Computed values

ZnIn4P4Se (R3m) / MACE-MPA-0 (machine-learned potential) / G_VRH 26.41 GPa / E_VRH 69.64 GPa / elastic stiffness constant C11 106.2 GPa / elastic stiffness constant C12 46.06 GPa / elastic stiffness constant C13 38.12 GPa / elastic stiffness constant C33 117.7 GPa
indium aluminum nitride InAl4N5 (Imm2) / AK13 / CBM effective mass 0.37 mₑ
NiPSe3 (C2/m), +1.2% biaxial strain in the (001) plane / HSE06 (remark: not the ground state) / calculated bandgap 1.62 eV; vs experiment: unstrained NiPSe3 (C2/m): optical gap 1.2 eV
lithium ruthenium bromide LiRuBr4 (I-4) / r²SCAN0 (remark: doubtful: a missing or small moment may come from starting with too little spin, or none) / net magnetization 0.17 μ_B/atom